First-principles data

Calculations on beryllium interstitial at a perfect basal screw dislocation with b = 1/3⟨11-20⟩ in GaN in P63mc, #186 (Burgers vector 1/3⟨11-20⟩, line along ⟨11-20⟩, core structure: shuffle set, in the middle of a six-membered ring, one defect per 12.7 Å of line) with r²SCAN (remark: not checked against measurements) yield a transition level above the bulk valence band (+2/+1, at the core) of 1.33 eV and a transition level above the bulk valence band (+1/0, at the core) of 1.55 eV.

With r²SCAN, we obtain for Ni_Ga at the perfect screw dislocation in GaAs in F-43m, #216 (Burgers vector 1/2⟨110⟩, line along ⟨110⟩, core structure: glide set, reconstructed with a double period, one defect per 16.0 Å of line) (remark: not checked against measurements) a transition level above the bulk valence band (0/-1, at the core) of 0.34 eV, a transition level above the bulk valence band (-1/-2, at the core) of 0.74 eV and a transition level above the bulk valence band (0/-1, in the bulk) of 0.29 eV.

With r²SCAN, we obtain for Mn_In substitutional defect at a 30° Shockley partial with P core in InP in F-43m, #216 (Burgers vector 1/6⟨112⟩, line along ⟨110⟩, glide plane (111), core structure: glide set, with its core atoms paired along the line, one defect per 16.7 Å of line) (remark: not checked against measurements) a transition level above the bulk valence band (0/-1, in the bulk) of 0.17 eV.

Calculations on Be_Si at the Si core of the basal-plane 90° Shockley partial dislocation in SiC in P63mc, #186 (4H polytype, Burgers vector 1/3⟨1-100⟩, line along ⟨11-20⟩, glide plane (0001), core structure: glide set, with the double-period reconstruction, one defect per 12.3 Å of line) with HSE06 on r²SCAN geometries (remark: not checked against measurements) yield a transition level above the bulk valence band (0/-1, in the bulk) of 0.26 eV and a transition level above the bulk valence band (-1/-2, in the bulk) of 1.12 eV.

Calculations on Si-site Ta at a full 60° dislocation in Si in Fd-3m, #227 (Burgers vector 1/2⟨110⟩, line along ⟨110⟩, glide plane (111), core structure: glide set, with a 5/7 ring and its core atoms paired along the line, one defect per 15.4 Å of line) with r²SCAN (remark: not checked against measurements) yield a transition level above the bulk valence band (+1/0, in the bulk) of 0.15 eV and a transition level above the bulk valence band (0/-1, in the bulk) of 0.51 eV.

Calculations on interstitial H at the Al core of the 30° Shockley partial in AlAs in F-43m (Burgers vector 1/6⟨112⟩, line along ⟨110⟩, glide plane (111), core structure: glide set, with its core atoms paired along the line, one defect per 16.1 Å of line) with r²SCAN (remark: not checked against measurements) yield a transition level above the bulk valence band (+1/-1, in the bulk) of 0.81 eV.